{"compound": "orthorhombic Au3In", "space_group": "#25", "system": "on the lattice of Au3Ag", "method": "DFT-r2SCAN", "average nearest-neighbor distance [angstrom]": 2.889, "mean distance between the indium site and the 12 closest atoms [angstrom]": 2.915}